Relaxed structures from a DFT study of Si3H8 adsorbed on Si-terminated tetragonal MoSi2(112) precovered with 1.8 C6H6 per nm²

They can include metastable forms and reference structures, such as a clean host or a free molecule. Learned potentials proposed many of the starting structures, and made any amorphous part.

A slab (C18H26Mo32Si83), relaxed in rev-vdW-DF2 with the first 64 atoms held:
159
Lattice="12.8556 0 0 -0.0108 12.8556 0 0 0 27.5" pbc="T T F"
Si 0.033 0.033 6
Si 6.461 0.033 6
Si 3.244 3.247 6
Si 9.672 3.247 6
Si 0.028 6.461 6
Si 6.456 6.461 6
Si 3.239 9.675 6
Si 9.667 9.675 6
Si 4.03 0.817 6.673
Si 10.458 0.817 6.673
Si 0.814 4.031 6.673
Si 7.242 4.031 6.673
Si 4.025 7.245 6.673
Si 10.453 7.245 6.673
Si 0.808 10.459 6.673
Si 7.236 10.459 6.673
Mo 1.63 1.631 7.321
Mo 8.058 1.631 7.321
Mo 4.841 4.845 7.321
Mo 11.269 4.845 7.321
Mo 1.624 8.059 7.321
Mo 8.052 8.059 7.321
Mo 4.836 11.273 7.321
Mo 11.263 11.273 7.321
Si 5.657 2.445 7.968
Si 12.085 2.445 7.968
Si 2.44 5.659 7.968
Si 8.868 5.659 7.968
Si 5.652 8.873 7.968
Si 12.079 8.873 7.968
Si 2.435 12.087 7.968
Si 8.863 12.087 7.968
Si 0.015 0.015 8.641
Si 6.443 0.015 8.641
Si 3.226 3.229 8.641
Si 9.654 3.229 8.641
Si 0.01 6.443 8.641
Si 6.438 6.443 8.641
Si 3.221 9.657 8.641
Si 9.649 9.657 8.641
Mo 4.042 0.829 9.289
Mo 10.47 0.829 9.289
Mo 0.826 4.043 9.289
Mo 7.253 4.043 9.289
Mo 4.037 7.257 9.289
Mo 10.465 7.257 9.289
Mo 0.82 10.471 9.289
Mo 7.248 10.471 9.289
Si 1.642 1.643 9.937
Si 8.069 1.643 9.937
Si 4.853 4.857 9.937
Si 11.281 4.857 9.937
Si 1.636 8.071 9.937
Si 8.064 8.071 9.937
Si 4.847 11.285 9.937
Si 11.275 11.285 9.937
Si 5.639 2.427 10.609
Si 12.066 2.427 10.609
Si 2.422 5.641 10.609
Si 8.85 5.641 10.609
Si 5.633 8.855 10.609
Si 12.061 8.855 10.609
Si 2.417 12.069 10.609
Si 8.845 12.069 10.609
Mo 0.025 0.017 11.231
Mo 0.013 6.447 11.23
Mo 6.439 6.453 11.234
Mo 6.442 0.015 11.255
Mo 3.226 3.227 11.256
Mo 9.647 3.222 11.264
Mo 3.226 9.661 11.273
Mo 9.645 9.656 11.258
Si 4.035 0.803 11.846
Si 7.221 10.463 11.847
Si 10.445 0.822 11.873
Si 0.815 4.026 11.873
Si 7.247 4.018 11.872
Si 4.014 7.246 11.873
Si 10.448 7.247 11.874
Si 0.807 10.449 11.871
Si 1.622 1.655 12.699
Si 11.276 4.852 12.745
Si 1.639 8.072 12.745
Si 8.075 8.051 12.7
Si 8.06 1.632 12.802
Si 4.864 4.857 12.755
Si 4.828 11.267 12.762
Si 11.277 11.295 12.758
Mo 12.055 2.415 13.134
Mo 2.404 5.631 13.13
Mo 8.839 5.629 13.135
Mo 12.052 8.838 13.132
Mo 5.62 2.421 13.152
Mo 5.619 8.824 13.169
Mo 8.84 12.049 13.153
Mo 2.386 12.058 13.159
Si 0.079 0.09 13.814
Si 0.085 6.518 13.812
Si 6.518 6.501 13.819
Si 6.461 0.032 13.852
Si 3.211 3.319 13.875
Si 9.678 3.25 13.882
Si 9.737 9.643 13.878
Si 3.226 9.665 13.88
Si 3.861 0.91 14.284
Si 7.323 10.293 14.284
Si 10.556 0.629 14.477
Si 0.577 4.13 14.482
Si 7.074 4.109 14.477
Si 4.118 6.98 14.489
Si 10.55 7.012 14.483
Si 0.587 10.53 14.488
H 4.176 11.34 16.198
C 11.019 0.261 16.419
C 6.685 4.542 16.422
C 0.225 4.57 16.439
C 4.544 6.575 16.431
C 10.992 6.66 16.439
C 0.197 10.982 16.432
H 7.535 1.023 16.474
C 12.463 0.535 16.617
C 0.532 6.005 16.642
C 6.952 5.984 16.64
C 12.427 6.965 16.642
C 0.536 12.409 16.634
H 12.783 1.573 16.733
C 5.256 4.198 16.652
C 11.645 4.27 16.687
C 4.277 5.127 16.652
C 10.692 5.224 16.687
C 5.966 6.919 16.653
C 11.606 10.713 16.663
C 10.674 11.689 16.661
H 5.006 3.145 16.809
H 3.244 4.814 16.814
H 1.576 6.301 16.761
H 7.987 6.308 16.77
H 6.227 7.973 16.787
H 12.723 8.01 16.761
H 11.294 9.68 16.831
H 9.624 11.43 16.816
H 1.589 12.674 16.758
H 11.359 3.231 16.861
H 9.653 4.937 16.86
H 10.374 0.95 16.99
H 0.904 3.905 17.001
H 7.372 3.89 16.99
H 3.859 7.228 16.999
H 10.326 7.339 17
H 0.856 10.306 17.005
H 7.588 10.378 17.238
Si 4.463 10.889 17.593
H 4.073 9.452 17.735
Si 7.312 0.643 17.905
Si 6.721 11.228 18.123
H 6.205 1.486 18.453
H 3.622 11.694 18.535
H 8.557 0.948 18.676
H 6.97 10.807 19.539

A slab (C18H26Mo32Si83), relaxed in rev-vdW-DF2 with the first 64 atoms held:
159
Lattice="12.8556 0 0 -0.0108 12.8556 0 0 0 27.5" pbc="T T F"
Si 0.033 0.033 6
Si 6.461 0.033 6
Si 3.244 3.247 6
Si 9.672 3.247 6
Si 0.028 6.461 6
Si 6.456 6.461 6
Si 3.239 9.675 6
Si 9.667 9.675 6
Si 4.03 0.817 6.673
Si 10.458 0.817 6.673
Si 0.814 4.031 6.673
Si 7.242 4.031 6.673
Si 4.025 7.245 6.673
Si 10.453 7.245 6.673
Si 0.808 10.459 6.673
Si 7.236 10.459 6.673
Mo 1.63 1.631 7.321
Mo 8.058 1.631 7.321
Mo 4.841 4.845 7.321
Mo 11.269 4.845 7.321
Mo 1.624 8.059 7.321
Mo 8.052 8.059 7.321
Mo 4.836 11.273 7.321
Mo 11.263 11.273 7.321
Si 5.657 2.445 7.968
Si 12.085 2.445 7.968
Si 2.44 5.659 7.968
Si 8.868 5.659 7.968
Si 5.652 8.873 7.968
Si 12.079 8.873 7.968
Si 2.435 12.087 7.968
Si 8.863 12.087 7.968
Si 0.015 0.015 8.641
Si 6.443 0.015 8.641
Si 3.226 3.229 8.641
Si 9.654 3.229 8.641
Si 0.01 6.443 8.641
Si 6.438 6.443 8.641
Si 3.221 9.657 8.641
Si 9.649 9.657 8.641
Mo 4.042 0.829 9.289
Mo 10.47 0.829 9.289
Mo 0.826 4.043 9.289
Mo 7.253 4.043 9.289
Mo 4.037 7.257 9.289
Mo 10.465 7.257 9.289
Mo 0.82 10.471 9.289
Mo 7.248 10.471 9.289
Si 1.642 1.643 9.937
Si 8.069 1.643 9.937
Si 4.853 4.857 9.937
Si 11.281 4.857 9.937
Si 1.636 8.071 9.937
Si 8.064 8.071 9.937
Si 4.847 11.285 9.937
Si 11.275 11.285 9.937
Si 5.639 2.427 10.609
Si 12.066 2.427 10.609
Si 2.422 5.641 10.609
Si 8.85 5.641 10.609
Si 5.633 8.855 10.609
Si 12.061 8.855 10.609
Si 2.417 12.069 10.609
Si 8.845 12.069 10.609
Mo 0.025 0.017 11.231
Mo 0.013 6.447 11.23
Mo 6.44 6.453 11.234
Mo 6.443 0.015 11.255
Mo 3.226 3.227 11.256
Mo 9.647 3.221 11.264
Mo 3.226 9.661 11.273
Mo 9.646 9.656 11.258
Si 4.035 0.802 11.846
Si 7.221 10.462 11.848
Si 10.445 0.822 11.873
Si 0.815 4.026 11.873
Si 7.248 4.018 11.872
Si 4.015 7.245 11.873
Si 10.448 7.247 11.875
Si 0.807 10.448 11.87
Si 1.623 1.655 12.699
Si 11.277 4.851 12.745
Si 1.639 8.071 12.744
Si 8.076 8.052 12.701
Si 8.061 1.631 12.803
Si 4.865 4.856 12.755
Si 4.829 11.267 12.762
Si 11.278 11.293 12.758
Mo 12.055 2.414 13.134
Mo 2.405 5.63 13.131
Mo 8.839 5.628 13.135
Mo 12.053 8.837 13.132
Mo 5.62 2.421 13.152
Mo 5.619 8.824 13.17
Mo 8.84 12.048 13.154
Mo 2.387 12.057 13.158
Si 0.082 0.087 13.813
Si 0.087 6.516 13.812
Si 6.52 6.5 13.819
Si 6.46 0.031 13.851
Si 9.68 3.249 13.882
Si 3.212 3.318 13.874
Si 9.738 9.641 13.878
Si 3.227 9.664 13.879
Si 3.862 0.909 14.284
Si 7.323 10.294 14.287
Si 10.563 0.621 14.478
Si 0.583 4.125 14.481
Si 7.079 4.105 14.476
Si 4.122 6.976 14.49
Si 10.554 7.006 14.484
Si 0.6 10.521 14.486
H 4.282 11.312 16.119
C 11.031 0.252 16.418
C 6.692 4.538 16.421
C 0.232 4.562 16.438
C 4.552 6.572 16.433
C 10.998 6.651 16.44
C 0.211 10.974 16.43
H 7.571 1.006 16.477
C 12.475 0.526 16.613
C 0.538 5.996 16.642
C 6.96 5.98 16.639
C 12.433 6.956 16.642
C 0.548 12.401 16.63
H 12.795 1.565 16.727
C 5.263 4.194 16.653
C 11.652 4.261 16.686
C 4.285 5.124 16.653
C 10.698 5.214 16.686
C 5.975 6.916 16.652
C 11.62 10.704 16.663
C 10.688 11.679 16.66
H 5.013 3.142 16.809
H 3.251 4.811 16.817
H 1.583 6.292 16.762
H 7.995 6.303 16.767
H 6.236 7.969 16.785
H 12.729 8.001 16.764
H 11.31 9.67 16.83
H 9.638 11.418 16.817
H 1.602 12.667 16.751
H 11.366 3.221 16.858
H 9.66 4.926 16.86
H 10.387 0.94 16.992
H 0.911 3.896 16.998
H 7.38 3.885 16.987
H 3.868 7.225 17.001
H 10.332 7.328 17.003
H 0.871 10.299 17.002
H 7.628 10.365 17.345
Si 4.494 10.91 17.541
H 4.079 9.483 17.717
Si 7.341 0.649 17.913
Si 6.729 11.244 18.165
H 6.239 1.509 18.445
H 3.618 11.758 18.411
H 8.587 0.958 18.683
H 6.91 10.864 19.602

A slab (C18H26Mo32Si83), relaxed in rev-vdW-DF2 with the first 64 atoms held:
159
Lattice="12.8556 0 0 -0.0108 12.8556 0 0 0 27.5" pbc="T T F"
Si 0.033 0.033 6
Si 6.461 0.033 6
Si 3.244 3.247 6
Si 9.672 3.247 6
Si 0.028 6.461 6
Si 6.456 6.461 6
Si 3.239 9.675 6
Si 9.667 9.675 6
Si 4.03 0.817 6.673
Si 10.458 0.817 6.673
Si 0.814 4.031 6.673
Si 7.242 4.031 6.673
Si 4.025 7.245 6.673
Si 10.453 7.245 6.673
Si 0.808 10.459 6.673
Si 7.236 10.459 6.673
Mo 1.63 1.631 7.321
Mo 8.058 1.631 7.321
Mo 4.841 4.845 7.321
Mo 11.269 4.845 7.321
Mo 1.624 8.059 7.321
Mo 8.052 8.059 7.321
Mo 4.836 11.273 7.321
Mo 11.263 11.273 7.321
Si 5.657 2.445 7.968
Si 12.085 2.445 7.968
Si 2.44 5.659 7.968
Si 8.868 5.659 7.968
Si 5.652 8.873 7.968
Si 12.079 8.873 7.968
Si 2.435 12.087 7.968
Si 8.863 12.087 7.968
Si 0.015 0.015 8.641
Si 6.443 0.015 8.641
Si 3.226 3.229 8.641
Si 9.654 3.229 8.641
Si 0.01 6.443 8.641
Si 6.438 6.443 8.641
Si 3.221 9.657 8.641
Si 9.649 9.657 8.641
Mo 4.042 0.829 9.289
Mo 10.47 0.829 9.289
Mo 0.826 4.043 9.289
Mo 7.253 4.043 9.289
Mo 4.037 7.257 9.289
Mo 10.465 7.257 9.289
Mo 0.82 10.471 9.289
Mo 7.248 10.471 9.289
Si 1.642 1.643 9.937
Si 8.069 1.643 9.937
Si 4.853 4.857 9.937
Si 11.281 4.857 9.937
Si 1.636 8.071 9.937
Si 8.064 8.071 9.937
Si 4.847 11.285 9.937
Si 11.275 11.285 9.937
Si 5.639 2.427 10.609
Si 12.066 2.427 10.609
Si 2.422 5.641 10.609
Si 8.85 5.641 10.609
Si 5.633 8.855 10.609
Si 12.061 8.855 10.609
Si 2.417 12.069 10.609
Si 8.845 12.069 10.609
Mo 0.02 0.026 11.234
Mo 6.447 0.019 11.235
Mo 6.425 6.448 11.245
Mo 3.229 3.233 11.272
Mo 9.666 3.217 11.251
Mo 0.018 6.441 11.262
Mo 3.219 9.653 11.255
Mo 9.645 9.655 11.262
Si 0.793 4.038 11.843
Si 4.024 7.237 11.843
Si 4.04 0.822 11.884
Si 10.45 0.819 11.872
Si 7.231 4.019 11.892
Si 10.449 7.251 11.858
Si 0.808 10.448 11.875
Si 7.243 10.447 11.872
Si 1.658 1.62 12.691
Si 8.078 1.636 12.71
Si 4.844 4.838 12.741
Si 4.86 11.279 12.75
Si 11.258 4.856 12.765
Si 1.611 8.072 12.758
Si 8.059 8.062 12.787
Si 11.279 11.279 12.751
Mo 8.841 5.635 13.058
Mo 12.041 8.849 13.149
Mo 2.405 12.057 13.132
Mo 8.834 12.053 13.135
Mo 5.65 2.411 13.17
Mo 12.051 2.397 13.172
Mo 2.401 5.625 13.182
Mo 5.615 8.845 13.164
Si 0.102 0.07 13.815
Si 6.544 0.088 13.824
Si 6.506 6.435 13.841
Si 3.322 3.197 13.883
Si 9.69 3.263 13.853
Si 0.01 6.475 13.858
Si 3.196 9.722 13.865
Si 9.665 9.679 13.879
Si 0.918 3.808 14.283
Si 3.947 7.277 14.284
Si 10.373 7.141 14.435
Si 4.17 0.502 14.493
Si 10.574 0.52 14.493
Si 7.353 4.03 14.54
Si 0.602 10.543 14.492
Si 7.076 10.534 14.474
H 4.643 4.668 16.305
C 4.574 0.12 16.443
C 11.004 0.165 16.446
C 9.972 6.686 16.377
H 0.731 7.732 16.35
C 6.704 10.95 16.426
C 0.278 10.997 16.444
C 7.873 4.588 16.467
C 9.321 4.295 16.648
C 10.282 5.249 16.599
C 8.54 6.992 16.628
C 0.547 12.441 16.646
C 5.995 0.468 16.667
C 12.426 0.518 16.658
H 11.331 4.964 16.72
C 7.582 6.034 16.662
C 5.278 10.6 16.666
C 11.711 10.651 16.703
C 4.297 11.527 16.668
C 10.729 11.575 16.695
C 6.972 12.391 16.651
H 6.248 1.522 16.808
H 12.681 1.574 16.78
H 0.988 4.324 16.781
H 8.259 8.039 16.777
H 5.032 9.547 16.823
H 3.264 11.213 16.834
H 8.008 12.712 16.781
H 1.584 12.763 16.764
H 9.61 3.26 16.858
H 6.549 6.322 16.875
H 10.651 7.349 16.941
H 11.469 9.599 16.878
H 9.697 11.264 16.87
H 3.884 0.773 17.004
H 10.317 0.824 17.004
H 7.397 10.298 16.985
H 0.979 10.353 17.003
H 7.241 3.951 17.109
H 2.993 7.988 17.197
Si 1.649 7.389 17.482
Si 4.063 4.366 17.65
Si 1.829 5.06 17.794
H 4.198 2.901 17.919
H 4.854 5.103 18.685
H 1.118 8.027 18.728
H 1.299 4.698 19.149

A slab (C18H26Mo32Si83), relaxed in rev-vdW-DF2 with the first 64 atoms held:
159
Lattice="12.8556 0 0 -0.0108 12.8556 0 0 0 27.5" pbc="T T F"
Si 0.033 0.033 6
Si 6.461 0.033 6
Si 3.244 3.247 6
Si 9.672 3.247 6
Si 0.028 6.461 6
Si 6.456 6.461 6
Si 3.239 9.675 6
Si 9.667 9.675 6
Si 4.03 0.817 6.673
Si 10.458 0.817 6.673
Si 0.814 4.031 6.673
Si 7.242 4.031 6.673
Si 4.025 7.245 6.673
Si 10.453 7.245 6.673
Si 0.808 10.459 6.673
Si 7.236 10.459 6.673
Mo 1.63 1.631 7.321
Mo 8.058 1.631 7.321
Mo 4.841 4.845 7.321
Mo 11.269 4.845 7.321
Mo 1.624 8.059 7.321
Mo 8.052 8.059 7.321
Mo 4.836 11.273 7.321
Mo 11.263 11.273 7.321
Si 5.657 2.445 7.968
Si 12.085 2.445 7.968
Si 2.44 5.659 7.968
Si 8.868 5.659 7.968
Si 5.652 8.873 7.968
Si 12.079 8.873 7.968
Si 2.435 12.087 7.968
Si 8.863 12.087 7.968
Si 0.015 0.015 8.641
Si 6.443 0.015 8.641
Si 3.226 3.229 8.641
Si 9.654 3.229 8.641
Si 0.01 6.443 8.641
Si 6.438 6.443 8.641
Si 3.221 9.657 8.641
Si 9.649 9.657 8.641
Mo 4.042 0.829 9.289
Mo 10.47 0.829 9.289
Mo 0.826 4.043 9.289
Mo 7.253 4.043 9.289
Mo 4.037 7.257 9.289
Mo 10.465 7.257 9.289
Mo 0.82 10.471 9.289
Mo 7.248 10.471 9.289
Si 1.642 1.643 9.937
Si 8.069 1.643 9.937
Si 4.853 4.857 9.937
Si 11.281 4.857 9.937
Si 1.636 8.071 9.937
Si 8.064 8.071 9.937
Si 4.847 11.285 9.937
Si 11.275 11.285 9.937
Si 5.639 2.427 10.609
Si 12.066 2.427 10.609
Si 2.422 5.641 10.609
Si 8.85 5.641 10.609
Si 5.633 8.855 10.609
Si 12.061 8.855 10.609
Si 2.417 12.069 10.609
Si 8.845 12.069 10.609
Mo 0.017 0.026 11.232
Mo 6.447 0.018 11.23
Mo 6.448 6.444 11.233
Mo 3.223 3.229 11.256
Mo 9.659 3.234 11.275
Mo 0.01 6.443 11.251
Mo 3.214 9.649 11.264
Mo 9.648 9.654 11.255
Si 0.799 4.035 11.85
Si 10.455 7.232 11.85
Si 4.025 0.819 11.873
Si 10.447 0.817 11.871
Si 7.242 4.02 11.871
Si 4.012 7.25 11.873
Si 0.813 10.447 11.87
Si 7.238 10.453 11.873
Si 1.654 1.626 12.702
Si 8.047 8.081 12.705
Si 4.843 11.279 12.745
Si 8.075 1.647 12.754
Si 11.264 4.84 12.759
Si 4.853 4.867 12.757
Si 1.626 8.061 12.797
Si 11.286 11.285 12.759
Mo 5.629 2.408 13.13
Mo 5.621 8.842 13.135
Mo 2.406 12.057 13.133
Mo 8.828 12.058 13.131
Mo 12.054 2.398 13.168
Mo 2.415 5.621 13.153
Mo 8.82 5.628 13.168
Mo 12.042 8.849 13.152
Si 0.094 0.075 13.815
Si 6.519 0.087 13.81
Si 0.03 6.459 13.843
Si 6.497 6.52 13.818
Si 3.314 3.213 13.875
Si 9.664 3.239 13.886
Si 3.245 9.678 13.881
Si 9.632 9.737 13.87
Si 0.901 3.866 14.293
Si 10.308 7.316 14.295
Si 4.133 0.578 14.481
Si 10.545 0.569 14.486
Si 6.995 4.109 14.482
Si 4.111 7.061 14.479
Si 0.649 10.541 14.47
Si 7.01 10.55 14.483
C 4.572 0.221 16.438
C 10.977 0.166 16.431
C 6.594 4.54 16.423
C 4.553 6.676 16.423
C 0.26 10.991 16.409
C 6.652 10.988 16.441
C 6.006 0.528 16.644
C 6.934 5.964 16.631
C 5.997 6.948 16.626
H 0.755 7.797 16.555
C 11.686 10.645 16.612
C 10.703 11.569 16.627
C 0.522 12.433 16.633
C 6.956 12.423 16.646
C 12.399 0.509 16.654
C 5.148 4.27 16.653
C 4.217 5.246 16.656
H 7.989 6.226 16.745
H 6.321 7.985 16.744
H 11.433 9.586 16.702
C 5.216 10.687 16.684
C 4.261 11.641 16.683
H 6.302 1.572 16.767
H 12.656 1.563 16.793
H 4.838 3.236 16.818
H 3.166 4.993 16.82
H 9.667 11.245 16.757
H 8.001 12.719 16.77
H 1.556 12.759 16.765
H 4.929 9.648 16.855
H 3.222 11.353 16.853
H 10.29 0.812 17.003
H 3.906 0.899 17
H 7.254 3.862 16.991
H 3.902 7.361 16.994
H 0.939 10.337 16.985
H 7.33 10.322 17.002
H 12.513 5.722 17.178
H 9.477 8.369 17.186
Si 0.389 6.915 17.708
H 1.652 6.446 18.36
Si 9.657 8.172 18.663
H 9.011 6.875 19.027
Si 11.927 8.086 19.268
H 8.942 9.28 19.368
H 12.486 9.462 19.446
H 12.012 7.381 20.586

A slab (C18H26Mo32Si83), relaxed in rev-vdW-DF2 with the first 64 atoms held:
159
Lattice="12.8556 0 0 -0.0108 12.8556 0 0 0 27.5" pbc="T T F"
Si 0.033 0.033 6
Si 6.461 0.033 6
Si 3.244 3.247 6
Si 9.672 3.247 6
Si 0.028 6.461 6
Si 6.456 6.461 6
Si 3.239 9.675 6
Si 9.667 9.675 6
Si 4.03 0.817 6.673
Si 10.458 0.817 6.673
Si 0.814 4.031 6.673
Si 7.242 4.031 6.673
Si 4.025 7.245 6.673
Si 10.453 7.245 6.673
Si 0.808 10.459 6.673
Si 7.236 10.459 6.673
Mo 1.63 1.631 7.321
Mo 8.058 1.631 7.321
Mo 4.841 4.845 7.321
Mo 11.269 4.845 7.321
Mo 1.624 8.059 7.321
Mo 8.052 8.059 7.321
Mo 4.836 11.273 7.321
Mo 11.263 11.273 7.321
Si 5.657 2.445 7.968
Si 12.085 2.445 7.968
Si 2.44 5.659 7.968
Si 8.868 5.659 7.968
Si 5.652 8.873 7.968
Si 12.079 8.873 7.968
Si 2.435 12.087 7.968
Si 8.863 12.087 7.968
Si 0.015 0.015 8.641
Si 6.443 0.015 8.641
Si 3.226 3.229 8.641
Si 9.654 3.229 8.641
Si 0.01 6.443 8.641
Si 6.438 6.443 8.641
Si 3.221 9.657 8.641
Si 9.649 9.657 8.641
Mo 4.042 0.829 9.289
Mo 10.47 0.829 9.289
Mo 0.826 4.043 9.289
Mo 7.253 4.043 9.289
Mo 4.037 7.257 9.289
Mo 10.465 7.257 9.289
Mo 0.82 10.471 9.289
Mo 7.248 10.471 9.289
Si 1.642 1.643 9.937
Si 8.069 1.643 9.937
Si 4.853 4.857 9.937
Si 11.281 4.857 9.937
Si 1.636 8.071 9.937
Si 8.064 8.071 9.937
Si 4.847 11.285 9.937
Si 11.275 11.285 9.937
Si 5.639 2.427 10.609
Si 12.066 2.427 10.609
Si 2.422 5.641 10.609
Si 8.85 5.641 10.609
Si 5.633 8.855 10.609
Si 12.061 8.855 10.609
Si 2.417 12.069 10.609
Si 8.845 12.069 10.609
Mo 0.021 0.003 11.245
Mo 6.448 0.019 11.234
Mo 6.447 6.448 11.235
Mo 3.224 3.226 11.262
Mo 9.642 3.241 11.251
Mo 0.008 6.451 11.265
Mo 3.219 9.655 11.254
Mo 9.653 9.66 11.272
Si 10.458 7.225 11.842
Si 0.801 10.458 11.837
Si 4.02 0.824 11.871
Si 10.446 0.806 11.892
Si 0.817 4.029 11.859
Si 7.244 4.022 11.872
Si 4.014 7.244 11.875
Si 7.243 10.467 11.884
Si 8.063 1.651 12.709
Si 8.045 8.087 12.698
Si 4.845 11.297 12.748
Si 11.258 11.276 12.745
Si 1.633 1.637 12.781
Si 11.281 4.834 12.77
Si 4.847 4.861 12.75
Si 1.638 8.045 12.758
Mo 5.623 2.416 13.133
Mo 12.061 2.416 13.058
Mo 5.622 8.843 13.134
Mo 2.416 5.62 13.152
Mo 8.819 5.625 13.17
Mo 12.046 8.832 13.18
Mo 2.41 12.051 13.164
Mo 8.831 12.079 13.171
Si 0.01 0.084 13.841
Si 6.519 0.115 13.823
Si 6.493 6.53 13.817
Si 3.253 3.242 13.879
Si 9.689 3.265 13.854
Si 0.048 6.438 13.866
Si 3.29 9.634 13.863
Si 9.619 9.748 13.887
Si 10.25 7.33 14.279
Si 0.848 10.382 14.27
Si 0.74 3.915 14.437
Si 4.115 0.651 14.475
Si 10.456 0.926 14.538
Si 6.938 4.146 14.491
Si 4.106 7.038 14.491
Si 6.929 10.595 14.494
C 4.545 0.295 16.427
C 0.277 3.513 16.379
C 6.566 4.564 16.443
C 4.543 6.706 16.445
C 6.558 11.008 16.444
C 11.017 1.433 16.467
H 11.493 10.752 16.536
C 5.987 0.563 16.644
C 0.571 2.078 16.626
C 11.699 3.835 16.604
H 0.729 7.455 16.633
C 12.461 1.129 16.659
C 10.736 2.883 16.654
C 5.121 4.299 16.686
H 11.425 4.887 16.73
C 4.197 5.281 16.695
C 6.918 5.985 16.662
C 5.987 6.973 16.655
C 5.111 10.744 16.677
C 4.186 11.727 16.675
C 6.908 12.43 16.661
H 6.309 1.599 16.769
H 1.616 1.788 16.773
H 7.974 6.238 16.785
H 6.31 8.01 16.781
H 4.797 9.712 16.849
H 3.133 11.483 16.837
H 7.964 12.684 16.795
H 12.738 0.092 16.871
H 9.704 3.18 16.866
H 4.809 3.267 16.857
H 0.946 4.185 16.944
H 3.145 5.038 16.865
H 10.085 7.325 16.911
H 3.896 0.991 16.987
H 7.224 3.876 17.001
H 3.893 7.405 16.998
H 2.059 9.447 17.022
H 7.215 10.321 17.002
H 10.377 0.8 17.105
Si 0.907 8.639 17.532
Si 11.774 9.882 17.721
Si 10.041 8.332 18.027
H 8.684 8.96 18.026
H 1.264 8.138 18.898
H 11.867 10.761 18.932
H 10.231 7.6 19.316
